Calculated properties

compound & symmetry & case & functional & remark & result \\
\hline
Ge(001)-(2×1):H surface, apart from the reacting sites & - & reaction Ge2H6(g) → GeH3* + GeH3* (dissociative adsorption; GeH3 goes to the Sn atom and GeH3 to the Ge atom) at the two atoms of one dimer (bare Ge and bare Sn), 2.56 nm² slab cell & HSE06-D3(BJ)//r²SCAN+rVV10 & r2SCAN+rVV10 missed its lab check on barriers; a lower path may exist & ΔE‡ (from the adsorbed state) 1.23 eV; apparent barrier referenced to separated reactants 0.49 eV; overall kinetic barrier (largest cumulative energy climb between any state and a later one) 1.23 eV \\
the gas-phase dissociative ionization e⁻ + RuCl2Br2 → RuClBr2⁺ + Cl + 2 e⁻ & - & - & CCSD(T)//ωB97X-D3(BJ) & not checked against measurements; some of this molecule's thresholds have a large triples correction; a ground state's spin is unsure & Eth (thermochemical, 0 K) 11.64 eV \\
electron-impact ion-pair formation from gas-phase TaO2F giving TaOF⁺ and O⁻ & - & - & PBE0-D3(BJ)//ωB97X-D3(BJ) & not checked against measurements & Eth (thermochemical, 0 K) 13.43 eV \\
polar Pca2₁ phase of ZrO2 with 6.25 cat.% Ti & - & coherent with the (111) plane of the polar phase at 0% biaxial strain, in its own most stable orientation, one SQS supercell (Zr30Ti2O64) & PBEsol & not checked against measurements & energy relative to the polar o-phase (Pca2_1) film 0.0 meV per formula unit \\
rock salt Al0.75Sc0.25N with B on 8.33% of the cation sites & - & stress-free, one quasi-random Al32Sc12B4N48 cell & PBEsol & the same calculation in HSE06 missed its lab check & computed VBM–CBM gap (counting any defect levels) 1.8 eV \\
amorphous In-Ga-Zn oxide (In:Ga:Zn = 1:1:2) & - & Zn atom (bonded to 4 O at 1.91 to 2.09 Å), defect-free, quenched sample 3 & LAK on r²SCAN geometries & such values missed their lab check; a learned potential made the glass & C_Q(⁶⁷Zn) -22.9 MHz \\
layered hexagonal (held flat) GaN with Gd on 8.33% of the cation sites & - & clamped to the wurtzite phase's (0001) plane at +3% biaxial strain, one quasi-random Ga44Gd4N48 cell & PBEsol & not checked against measurements & lattice constant a 3.336 Å; unit-cell edge c 4.817 Å \\
reaction of [Cu(H2O)6]²⁺ with C7H3NO4²⁻ in water to give [Cu(C7H3NO4)(H2O)2] and 4 H2O & - & ligand, in any protonation state: dipicolinate & PBE0-D3(BJ)/SMD//B3LYP-D4 with 12 explicit outer waters & the same calculation in ωB97M-V/SMD missed its lab check; the method's mean absolute error on like measurements is 2.2 log units; a structure keeps a stray imaginary mode & log10 K_assoc at T = 25 °C 17.5 \\
the reaction acac* → CH3C(O)CHC(CH2)O* + H* on Si-terminated IrSi(011) (axes b < a < c) & - & acac: acetylacetonate & harmonic transition-state theory on rev-vdW-DF2 & this method missed its lab check on barriers & log10 of the forward rate constant in s⁻¹ at 200 °C 10.2; log10 of the forward rate constant in s⁻¹ at 300 °C 10.8; log10 of the forward rate constant in s⁻¹ at 400 °C 11.3; lg(k_rev/s⁻¹) at 300 °C, site-normalised, unit coverages 7.6 \\
amorphous 2:1:1 indium-gallium-zinc oxide & - & In atom (bonded to 6 O at 2.09 to 2.40 Å), defect-free, melt-quenched sample 3 & HSE06 on r²SCAN geometries & such values missed their lab check, which had only other elements; a learned potential made the glass & ¹¹⁵In nuclear quadrupole coupling constant (C_Q) 255 MHz \\
SiH3SiH2SiH2/MoSi2(110) (tetragonal phase, Mo/Si-terminated) & - & - & RPBE//rev-vdW-DF2 & the same calculation in rev-vdW-DF2 missed its lab check; a bond is so stretched that an adsorbate may be little more than its pieces & formation energy ΔEf with respect to gaseous SiH4 and H2 -1.58 eV \\
gaseous VMe2⁺ & - & rearranged, cation of: dimethylvanadium & ωB97M-V//ωB97X-D3(BJ) & - & lowest-energy spin multiplicity 5 \\
LaIrP & I4_1md & geometry optimized at the r²SCAN level & r²SCAN & - & ballistic conductance per unit area across the (001) plane 0.307 ×10¹⁵ S/m²; ballistic conductance per unit area across the (100) plane 0.367 ×10¹⁵ S/m²; ballistic conductance per unit area across the (110) plane 0.423 ×10¹⁵ S/m²; ballistic conductance per unit area across the (101) plane 0.380 ×10¹⁵ S/m²; ballistic conductance per unit area across the (111) plane 0.426 ×10¹⁵ S/m² \\
AlN (wurtzite), La content 16.7% of cation sites & - & (0001) epitaxial film, -1% biaxial strain, alloy modeled by one Al40La8N48 SQS & r²SCAN+rVV10 & not checked against measurements & lattice constant a 3.213 Å; unit-cell edge c 5.227 Å \\
HCOOH on Si(100)-(2×1) bearing a NH2–H pair on every dimer in the same-side (non-alternating) arrangement along the row & - & coverage 0.85 per nm², reacted: 1 of its O on 1 Si, its C on 1 Si, inserted into a surface bond, and in the surface 1 Si-Si bond opened & ωB97M-V//r²SCAN+rVV10 & not checked against measurements; other products may be lower & adsorption energy of the reacted state relative to the gas-phase molecule (negative if exothermic) -1.17 eV \\
bare W(110) & - & reaction MoOF4 → MoOF3* + F* at a full inhibitor layer of acetic acid (bound by AcOH → C2H3O2* + ½ H2; 7.4 per nm²), 1.48 nm² cell & r²SCAN+rVV10 & not checked against measurements; an unconfirmed saddle; its electronic state is in doubt; the inhibitors move aside, over an unknown barrier; the top may be a constrained point on the way into the layer & transition-state energy referenced to the reactants at infinite separation 0.52 eV; transition-state energy difference between the inhibited and uninhibited surfaces (inhibited − uninhibited, each at its best site) 4.60 eV \\
loss of one H atom from adsorbed CH2C(C)C(CH)CH2 to the Ru(10-15) surface, leaving CH2C(C)C(C)CH2* and H* & - & - & r²SCAN+rVV10//rev-vdW-DF2 & not checked against measurements & energy change of the surface reaction, each species adsorbed on its own -0.49 eV \\
extra Cu atom in amorphous SiO2 with one OH group per six Si & - & +1 charge state, average over supercells & PBEsol on r²SCAN geometries & not checked against measurements; the glass is a bond-switching model & overall barrier to travel 10 Å from the most stable position 1.03 eV \\
perovskite CaTiO3 with 1 Y_Ti and 1 Nb_Ti substitutions in 8 formula units & - & minimum-energy configuration among those sampled, fully optimized, P1 symmetry, a ≤ b ≤ c in pseudocubic notation & LDA & the same calculation in PBEsol on the r2SCAN+rVV10 structure missed its lab check & electronic dielectric constant along a 5.74; ε∞ along b 5.74; high-frequency dielectric constant along c 5.57 \\
defect complex of an oxygen vacancy and an added sulfur atom near the a-SiO2/a-InGaZnO4 heterointerface (model 2) & - & 1.7 Å deep in a-SiO2, measured from interface 1 & HSE06 & one site in one model; includes a wider rearrangement of the stack; not checked against measurements & binding energy Eb referenced to an isolated S atom, positive for a bound state, with the defect charge unchanged at +2 3.73 eV; binding energy of S relative to a free S atom (positive if bound), Fermi level at the VBM of amorphous InGaZnO4 3.73 eV; binding energy of S relative to a free S atom (positive if bound), Fermi level at midgap of amorphous InGaZnO4 3.73 eV \\
monoclinic HfO2 & P2_1/c & point defect Ru_i, charge +1, spin 1/2, about Ci symmetry, nucleus: O with 4 Hf at 2.15 to 2.28 Å, 2.67 Å from the atom with the most spin, mean of 2 alike & DD-PBE0 on HSE06 geometries & the sign means little, as η is near 1 & ¹⁷O quadrupole coupling constant 1.12 MHz \\
carbon-doped oxide (SiCOH) with two CH3 for every three Si (amorphous Si27C18O45H54 model) & - & reaction Si-O + HBr → Si-Br + H-O of one molecule with one Si-O bond, attack at the Si of one SiO3C1 unit, 1.63 Å bond picked for low saddle-point energy, leaving O shared by 2 Si with a bridging angle of 140° & transition-state theory on r²SCAN+rVV10 & not checked against measurements; the glass is a bond-switching model; may be several orders of magnitude too high; rough, as the saddle's unstable mode wasn't resolved; no tunnelling or back reaction & log10 of the first-order rate constant in s⁻¹ at 25 °C for a molecule adjacent to the bond -10.0; log₁₀ of the pseudo-first-order rate constant per bond in s⁻¹, in equilibrium with gas at 1 bar and 25 °C -11.0 \\
gas-phase dissociative ionization e⁻ + PH(OMe) → P(OMe)⁺ + H + 2 e⁻ & - & - & B2GP-PLYP-D3(BJ)//ωB97X-D3(BJ) & not checked against measurements & Eth (thermochemical, 0 K) 10.90 eV \\
an extra Ag atom in amorphous Ru37Ta37N26 & - & relaxed from the largest voids, mean over sites & RPBE on r²SCAN geometries & the same calculation in r2SCAN missed its lab check; a learned potential made the glass; single hops understate the barrier to diffusion & lowest hopping barrier (single jump) 1.50 eV; E_sol at the saddle point of the easiest hop, referenced to bulk Ag 3.84 eV \\
SiH2(NHtBu)2 adsorbed on bare monoclinic ZrO2(-111) & - & molecular adsorbate, areal density 0.75 nm⁻² & ωB97M-V//r²SCAN+rVV10 & not checked against measurements & energy of adsorption, negative when adsorption is favorable -2.51 eV \\
an O vacancy with added H near the interface of orthorhombic Hf0.5Zr0.5O2(100) on amorphous SiO2 & - & 0.7 Å into the orthorhombic Hf0.5Zr0.5O2 from interface 1 & HSE06 & one site in one model; the passivant doesn't stay bonded at the defect; its depth differs with its charge & net spin moment of the cell at charge +3 0.00 μ_B; shortest bond length of the H atom, to O, charge state +3 0.976 Å; IAO charge of the H atom, charge state +3 0.39 e \\
otherwise H-covered 4H-SiC(11-20) & - & reaction C2H2(g) → C2H2* (addition to dangling bonds; one C atom bonds to each site) at two top atoms that surface each other across a trough (bare Si and bare C), 1.07 nm² cell & r²SCAN+rVV10 & not checked against measurements & E(product) − E(separated reactants) -4.84 eV \\
amorphous SiO2 surface bearing 4.1 OH groups per nm² & - & reaction Mo(cht)(CO)3 → Mo(cht)(CO)2* + CO (Mo(cht)(CO)3 = tricarbonyl(cycloheptatriene)molybdenum) at a full inhibitor layer of (dimethylamino)trimethylsilane (bound by SiMe3(NMe2) + H* → SiC3H9* + C2H7N; 2.8 per nm²), less one molecule per cell,, lateral cell area: 1.45 nm² & optB88-vdW//r²SCAN+rVV10 & not checked against measurements; from a constrained structure, not a true saddle; one patch of a glass that a learned potential made; the slab has a lower form & transition-state energy referenced to the reactants at infinite separation 1.03 eV; barrier height measured from the adsorbed state 2.03 eV; transition-state energy difference between the inhibited and uninhibited surfaces (inhibited − uninhibited, each at its best site) 0.62 eV \\
bare RuAl (110) substrate & - & C atom (in C5MoO5; bonded to O and Mo, and to 2 Ru of the surface; one of 2 alike) of reacted Mo(CO)6 (split into C5MoO5 (on Al and Ru) and CO (on Al and Ru)), θ = 1.00 nm⁻² & r²SCAN ΔSCF on r²SCAN+rVV10 geometries & its lab check passed, but had no case like this; other products may be lower & binding energy Eb of the carbon 1s level with respect to the Fermi energy after calibration to one experimental line 285.23 eV \\
first-order saddle point on the gas-phase ligand-exchange pathway from IrF6 + BH3 to IrHF5 + BH2F & - & quartet path, step 2 of 2 & ωB97X-D3(BJ) & - & length of the Ir–F bond that is cleaved in the reaction 2.25 Å; Mayer bond order for the iridium–fluorine bond that undergoes cleavage in the reaction 0.25; length of the B–H bond that is cleaved in the reaction 3.52 Å; Mayer bond order for the boron–hydrogen bond that undergoes cleavage in the reaction 0.00; Ir–H separation for the bond created by the reaction 2.24 Å; Mayer bond order of the Ir–H bond formed in the reaction 0.26 \\
bare Al(111) slab & - & Zr atom (bonded to 4 Cl, and to 4 Al of the surface) of intact adsorbed ZrCl4, θ = 0.91 nm⁻² & r²SCAN on r²SCAN+rVV10 geometries & - & net Bader charge of the zirconium atom in the ground state 1.88 e; net Bader charge of the core-ionized zirconium atom, core-hole charge included 1.33 e; Bader electrons gained by the adsorbate upon core-hole creation (overestimates the charge transfer) 1.37 \\
gaseous CFClI2 & - & name: chlorofluorodiiodomethane & binary-encounter-Bethe (BEB) theory on Hartree-Fock orbitals with an ωB97M-V threshold & not checked against measurements & Maxwellian EII rate coefficient at kT_e = 2 eV 5.5e-16 m³/s; Maxwellian EII rate coefficient at kT_e = 3 eV 4.2e-15 m³/s; Maxwellian EII rate coefficient at kT_e = 5 eV 2.5e-14 m³/s; Maxwellian EII rate coefficient at kT_e = 10 eV 1.2e-13 m³/s \\